First-principles data

r²SCAN predicts that an O atom (neighbours Ga at 1.91 Å (which has 4 O), Ga at 2.02 Å (6 O), In at 2.16 Å (4 O), In at 2.29 Å (6 O); 2.45 Å from the defect) at interstitial H (charge -1; as H on metal; nearest metals Ga at 1.7 Å, In at 2.1 Å, In at 2.1 Å, In at 2.9 Å and Ga at 3.2 Å) in amorphous multicomponent oxide with In, Ga and Zn cations in a mole ratio of 3:2:1 (remark: not checked against measurements; a learned potential made the glass; usually not the lowest form at this charge; without the cell's charged background, about 0.2 eV higher per unit of positive charge; with the core hole its sign may differ) has an initial-state O 1s binding-energy shift (relative to its element's mean in the defect-free film) of 0.14 eV and an initial-state O 1s binding-energy shift (relative to the same atom without the defect) of -0.40 eV.
HSE06-D3(BJ)//r2SCAN+rVV10 gives the etch step (*Si)2(*SiH)SiH + F2(g) → (*Si)(*SiH)SiHF + *SiF (F2 breaking the Si-Si back bond; doped with As; As in place of a subsurface Si, two bonds from the site) on Si(100)-(2×1):H with one H per dimer atom (1.18 nm² surface cell) (remark: not checked against measurements; a state is metallic, and so sensitive to the k-mesh; for very heavy doping, and the dopant's effect is uncertain by about 0.1 eV; its electronic state is in doubt) a reaction energy (from the separated reactants to the product) of -6.60 eV.
TASK on r2SCAN geometries gives the F-43m phase of GaP with Mg-for-Ga substitution at 6.25% of the Ga positions (doping level 1.5×10²¹ cm⁻³) (regularly spaced neutral dopants, constrained to the pristine r2SCAN cell, no SO coupling) (remark: the same calculation in HSE06 missed its lab check) an optical effective mass (undoped host with as many holes in rigid bands) of 0.461 m_e and a unscreened plasma energy (undoped host with as many holes in rigid bands) of 2.15 eV.
RPBE//rev-vdW-DF2 predicts that the reaction Ti(N(CH3)2)3(Cp)* + H* → Ti(N(CH3)2)3* + CpH* on Si/Ti-terminated C54-TiSi2(131) (axes a < b < c) (remark: this method puts whole depositions too far uphill; an adsorbate's ring lies on the surface, and has nearly left its metal) has a reaction energy (each species adsorbed separately) of -1.76 eV.
rev-vdW-DF2//r2SCAN+rVV10 gives the reaction SiH4(g) + Cl* → SiH3* + HCl(g) (exchange with a surface group; the two bonds swap partners) at a surface Ge atom next to Si on Cl-terminated Si(001)-(2×1) (2.36 nm² surface cell) (remark: not checked against measurements; a higher saddle may lie on the way; other bonds change too; the saddle covers only a later part of the step; the saddle covers only part of the step) a reverse barrier (from the adsorbed products) of 1.00 eV.
r2SCAN+rVV10 gives the band of the antisymmetric deformation of CH3 bonded to In (4 modes per cell) at the reacting site after the step InMe3 → InMe2* + Me* on bare (0001)-oriented Ru (cell area 1.0 nm²) (remark: such values missed their lab check in r2SCAN+rVV10; the product may have lower forms) a harmonic wavenumber (intensity-weighted mean) of 1427 cm-1 and a harmonic wavenumber with D in place of H of 1035 cm-1.
r2SCAN on r2SCAN+rVV10 geometries gives the reaction Si-N + HCl → Si-Cl + H-N of one molecule with one Si-N bond in Si52N56H16 supercell representing Si-rich amorphous SiN:H with 13 at% H (lowest value found among bonds of this type) (remark: barely checked against measurements; the glass is a bond-switching model; probably about 0.2 eV too low, to judge by coupled cluster on molecules; the attacked bond doesn't fully break) a transition-state energy (relative to the free gas and the empty glass) of 0.05 eV.
LAK on r2SCAN geometries gives an O atom (bonded to 2 In and 2 Zn; 3.92 Å from the defect) at an O vacancy with one H 3.1 Å away (charge -1; as H on metal; the missing O was bonded to 2 Ga and 1 Zn; the metals nearest to the vacant site are In at 1.8 Å, Zn at 2.1 Å, Ga at 2.7 Å, In at 3.0 Å and Ga at 3.1 Å) in amorphous multicomponent oxide with In, Ga and Zn cations in a mole ratio of 1:1:2 (remark: such values missed their lab check; a learned potential made the glass; it may ionize in a larger cell; metals trap two of the electrons, and in HSE06 such forms are almost never as stable as charge +1) a quadrupole coupling C_Q of ¹⁷O of 1.03 MHz.
r2SCAN with HSE06 band edges predicts that a Pd_{i} center in ordered In0.5Al0.5P in P-4m2, #115 (remark: a lower state may be missing) has a zero phonon line (electron capture at charge +1) of 2.05 eV, a relaxation energy (electron capture at charge +1) of 0.33 eV and an emission width at 300 K (electron capture at charge +1) of 0.32 eV.
r²SCAN gives the recoil ejection of TiO2 from the surface of initially clean TiN(100) with 5.6/nm² of its N exchanged for O (TiO2 kicked as a unit along the outward surface normal, shared ligands included, bound by 3 Ti-N and 8 O-Ti bonds, Ti 0.27 Å below the topmost atom, 0.71 nm² supercell, T = 0 K) a mean length of its Ti-N bonds to the surface (before the kick) of 2.04 Å, a mean length of its O-Ti bonds to the surface (before the kick) of 2.21 Å, a mean Ti-O bond length within the group (before the kick) of 2.20 Å, a total Bader charge of the group (before the kick) of -1.18 e, a Bader charge of the kicked Ti (before the kick) of 1.68 e and a mean Bader charge of the N bonded to it (before the kick) of -1.77 e.
PBEsol on HSE06 geometries predicts that the Zn_{Ga}–Mg_{Ga} complex in zinc blende GaP in F-43m, #216 (charge -1, spin 1/2, about Cs symmetry, nucleus: P with 3 Ga at 2.33 to 2.35 Å and 1 Mg at 2.48 Å, 4.05 Å from the atom with the most spin) (remark: probably depends on the cell's size) has a net spin on the atom (in its Voronoi cell) of 0.044 electrons.
ωB97M-V//ωB97X-D3(BJ) predicts that the gas-phase dissociative ionization e⁻ + CoCp(C2Me2) → Co(C2Me2) + Cp⁺ + 2 e⁻ (C2Me2: 2-butyne) (remark: not checked against measurements; a ground state's spin is unsure) has a thermochemical threshold energy at 0 K of 12.46 eV.
ωB97X-D3(BJ) predicts that the transition state for the gas-phase protolysis reaction Ni(CH2CHCH2)2 + PH3 → Ni(CH2CHCH2)(PH2) + CH3CHCH2 (on the singlet surface) has a Ni-C distance (breaking bond) of 2.00 Å, a Ni-C Mayer bond order (breaking bond) of 1.47, a H-P distance (breaking bond) of 1.87 Å, a H-P Mayer bond order (breaking bond) of 0.38, a Ni-P distance (forming bond) of 2.31 Å and a Ni-P Mayer bond order (forming bond) of 0.68.
r²SCAN predicts that a regular Si-O bond near the SiO2/Si(001) interface (0.7 Å into the amorphous SiO2 from interface 1, total charge 0, reaction: among the atoms of Si-O + HF, a step that breaks F-H and forms Si-F and O-H) (remark: one path at one site in one model; a more direct path may be much lower; the reactants have a lower arrangement; only H's modes are counted; not checked against measurements) has a zero-point correction to the forward barrier (with hydrogen) of -0.109 eV, a zero-point correction to the forward barrier (with deuterium) of -0.077 eV, a zero-point correction to the reverse barrier (with hydrogen) of -0.142 eV, a zero-point correction to the reverse barrier (with deuterium) of -0.101 eV, a zero-point correction to the reaction energy (with hydrogen) of 0.034 eV and a zero-point correction to the reaction energy (with deuterium) of 0.024 eV.
r2SCAN+rVV10 gives a freestanding (101)-oriented tetragonal HfO2 (P42/nmc) thin film with a thickness of 6 cation layers (indexed on a 3.6 × 3.6 × 5.2 Å cell, with 2 H2O taken up on each face, doped with 1 La for Hf and 1 interstitial H per 45 Å² cell, dopants in the outermost cation layer at the face with the lower vacuum level before doping) (remark: not checked against measurements; includes the doped film's leaving its phase; sensitive to the arrangement of H) a change on doping in the vacuum-level step (face with the higher vacuum level before doping minus face with the lower vacuum level before doping) of 2.53 eV.
ωB97M-V//ωB97X-D3(BJ) gives electron-impact dissociative ionization of gaseous InCl2(hfac) to neutral InCl2 and a rearranged hfac⁺ cation, with 2 electrons leaving (hfac: hexafluoroacetylacetonato) (remark: not checked against measurements) a thermochemical threshold energy at 0 K of 13.77 eV.
r²SCAN gives a metal with a share of the trapped electrons at an O vacancy (charge 0) in amorphous multicomponent oxide with In, Ga and Zn cations in a mole ratio of 2:1:1 (remark: such values missed their lab check; a learned potential made the glass; some sites may ionize in a larger cell) a size of the quadrupole coupling C_Q of ⁶⁷Zn (mean over 6 sites where that is Zn) of 22.6 MHz, a size of the quadrupole coupling C_Q of ⁶⁷Zn (lowest of 6 sites where that is Zn) of 14.6 MHz, a size of the quadrupole coupling C_Q of ⁶⁷Zn (highest of 6 sites where that is Zn) of 44.8 MHz, a scatter (1σ) of the size of the quadrupole coupling C_Q of ⁶⁷Zn (over 6 sites where that is Zn) of 11.3 MHz, a size of the quadrupole coupling C_Q of ⁷¹Ga (mean over 21 sites where that is Ga) of 19.4 MHz and a size of the quadrupole coupling C_Q of ⁷¹Ga (lowest of 21 sites where that is Ga) of 11.7 MHz.
LAK on r2SCAN geometries gives an O atom (bonded to 2 In and 2 Ga; 2.47 Å from the defect) at interstitial H (charge -1; as H on metal; nearest metals Ga at 1.7 Å, In at 1.8 Å, Ga at 2.3 Å, In at 2.8 Å and Ga at 3.6 Å) in amorphous In-Ga oxide (In:Ga = 1:5) (remark: such values missed their lab check; a learned potential made the glass; usually not the lowest form at this charge) a quadrupole coupling C_Q of ¹⁷O of 1.44 MHz.
DD-PBE0 on HSE06 geometries predicts that a Mn_{Hf} center in ordered Hf0.5Zr0.5O2 in Pc, #7 (polar orthorhombic phase, Hf and Zr in alternate (001) planes, charge 0, spin 3/2, about C1 symmetry, nucleus: Zr with 7 O at 2.03 to 2.31 Å, 3.38 Å from the atom with the most spin) has a net spin on the atom (in its Voronoi cell) of 0.003 electrons.
HSE06 on r2SCAN geometries predicts that P_Sb at the Sb core of the 90° Shockley partial dislocation in GaSb in F-43m, #216 (Burgers vector 1/6⟨112⟩, line along ⟨110⟩, glide plane (111), core structure: glide set, with the double-period reconstruction, one defect per 17.3 Å of line) (remark: the same calculation in r2SCAN missed its lab check in Si; an electronic state is unsure) has a binding energy to the dislocation (positive if they attract, Fermi level 0.1 eV above the valence band) of 0.40 eV and a binding energy to the dislocation (positive if they attract, Fermi level 0.58 eV above the valence band) of 0.40 eV.
PBEsol on HSE06 geometries gives the H_{i}–Mg_{Ga} complex in zinc blende GaAs (charge -1, spin 1/2, about Cs symmetry, nucleus: Ga with 4 As at 2.46 to 2.57 Å, 4.21 Å from the atom with the most spin) (remark: this charge is never the stable one; not fully relaxed; the isotropic part lacks core polarization) an isotropic ⁶⁹Ga hyperfine coupling a of 1103 MHz and an axial ⁶⁹Ga hyperfine coupling b (A∥ = a + 2b) of 30.3 MHz.
HSE06 on r2SCAN geometries gives an H atom (of a hydroxyl; nearest O at 0.973 and 2.03 Å; its O has Ga at 1.87 Å (which has 4 O), Zn at 2.28 Å (3 O), In at 2.41 Å (6 O)) at interstitial H (charge -1; as a hydroxyl; nearest metals Zn at 2.2 Å, Ga at 2.2 Å, In at 2.7 Å, Zn at 2.8 Å and Ga at 3.1 Å) in amorphous multicomponent oxide with In, Ga and Zn cations in a mole ratio of 1:2:1 (remark: such values missed their lab check, which had only other elements; a learned potential made the glass; metals trap two of the electrons, and in HSE06 such forms are almost never as stable as charge +1) a quadrupole coupling C_Q of ²H of 0.277 MHz and a field-gradient asymmetry η of 0.04.
LAK ΔSCF on r2SCAN geometries predicts that an O atom (of a hydroxyl; neighbours Zn at 2.09 Å (which has 5 O), In at 2.15 Å (5 O), In at 2.16 Å (5 O); H at 0.995 Å; 0.99 Å from the defect) at interstitial H (charge -1; as a hydroxyl; nearest metals Zn at 2.2 Å, Zn at 2.5 Å, Zn at 2.6 Å, In at 2.8 Å and In at 2.9 Å) in indium zinc oxide (amorphous, 1 In per 2 Zn) (remark: a learned potential made the glass; it may ionize in a larger cell; metals trap two of the electrons, and in HSE06 such forms are almost never as stable as charge +1; without the cell's charged background, about 0.2 eV higher per unit of positive charge) has a core-level O 1s binding-energy shift (relative to its element's mean in the defect-free film) of 1.11 eV.
r2SCAN+rVV10 predicts that a shorted metal-ferroelectric-metal structure of Pca2_1 Hf0.5Zr0.5O2(111) with Ru(0001) as top and bottom electrodes (6 cation planes, ordered alloy film, hcp Ru strained in-plane to the film, monodomain with abrupt interfaces, P from cubic fluorite, top electrode's first atomic layer swapped entirely for W, up-polarized (toward the top interface)) (remark: the same calculation in HSE06 missed its lab check; the film became distorted at an interface) has an electron barrier (interface that the polarization points away from) of 1.75 eV, an electron barrier (interface that the polarization points toward) of 1.24 eV, a hole barrier (interface that the polarization points away from) of 2.83 eV and a hole barrier (interface that the polarization points toward) of 3.34 eV.
r²SCAN gives solute W atoms in NbSi2 in P6_222, #180 (rich limits from the elemental reference phases or the onset of spontaneous vacancy formation, neglecting secondary compound phases) (remark: not checked against measurements) an equilibrium activation energy of diffusion as an interstitial, from its most stable site (Nb-rich) of 5.16 eV and an equilibrium activation energy of diffusion as an interstitial, from its most stable site (Si-rich) of 6.76 eV.
PBE0-D3(BJ)//ωB97X-D3(BJ) predicts that the reactant-side complex in the gas-phase protolytic ligand exchange TiI4 + CH3C(O)OH → Ti(CH3C(O)O)I3 + HI (spin singlet) (remark: not checked against measurements) has an enthalpy at 298 K relative to the separated reactants of -45.6 kJ/mol.
PBEsol on HSE06 geometries gives the H_{i}–Li_{Ga} complex in wurtzite GaN (charge 0, spin 1/2, about Cs symmetry, nucleus: Ga with 4 N at 1.94 to 1.95 Å, 4.76 Å from the atom with the most spin, mean of 2 alike) a quadrupole coupling eQVzz/h of ⁶⁹Ga of -2.47 MHz and a net spin on the atom (in its Voronoi cell) of 0.002 electrons.
ωB97M-V/C-PCM//B3LYP-D4 predicts that the aqueous cleavage of the Si-N bond of SiF3-NHSiH3 (a cluster model of silicon nitride) by NH2O⁻ (3 further explicit waters, etchant at 1 mol/L, associative path) (remark: this method missed its lab check) has a Gibbs energy of the second transition state relative to the separated reactants (Si-O forms, 25 °C) of -23.9 kJ/mol.
HISS + transition-state theory with a kT/h prefactor gives the •Si≡Si3 defect near the Al2O3/Si(001) interface (0.9 Å into the Si from interface 1, the upper (001) face of Si against Al2O3, total charge 0, reaction: Si-H → bare Si + H on a nearby anion) (remark: one path at one site in one model; the same calculation in HSE06 missed its lab check) a log10 of the zero-point-corrected forward rate per second (at 125 °C) of 3.2 and a log10 of the zero-point-corrected forward rate per second (at 400 °C) of 7.4.
r2SCAN molecular dynamics gives one impact of a neutral 25 eV Ar atom on hydroxylated monoclinic HfO2(-111) with 2.3 singly coordinated and 2.3 bridging OH per nm², after OH-for-Cl exchange at 4.6 per nm² (target at 0 K, bombarded at normal incidence, line of incidence 0.71 Å from Cl (1.5 Å above the surface) and 0.86 Å from Hf (0.8 Å deep), depth zero at the highest host atom, negative on the vacuum side) (remark: one trajectory, not a mean) a gain in potential energy (at 38.7 fs) of 11.27 eV, a gain in potential energy (at 50.7 fs) of 8.79 eV, a gain in potential energy (at 78.4 fs) of 9.13 eV, a gain in potential energy (at 107.6 fs) of 12.11 eV, a gain in potential energy (at 151.7 fs) of 11.19 eV and a gain in potential energy (at 179.3 fs) of 10.15 eV.
r²SCAN predicts that an interstitial N2 in amorphous InGaZnO_x (In:Ga:Zn = 1:1:4) (charge 0, as an N2 molecule, with N bonded to no metal, and N bonded to Zn at 2.46 Å) (remark: a learned potential made the glass) has a N-N bond length of 1.096 Å, a highest harmonic wavenumber of the defect's atoms, with the host held of 2359 cm-1 and a mean Bader charge of that N of -0.05 e.
r²SCAN predicts that an O atom (bonded to 3 In and 1 Zn; 2.80 Å from the defect) at an O vacancy (charge +2; the missing O was bonded to 3 In; nearest metals In at 2.3 Å, In at 2.3 Å, In at 2.4 Å, Zn at 3.1 Å and In at 3.6 Å) in indium zinc oxide (amorphous, 2 In per 1 Zn) (remark: not checked against measurements; a learned potential made the glass; without the cell's charged background, about 0.2 eV higher per unit of positive charge; with the core hole its sign may differ) has an initial-state O 1s binding-energy shift (relative to its element's mean in the defect-free film) of 0.90 eV and an initial-state O 1s binding-energy shift (relative to the same atom without the defect) of 0.46 eV.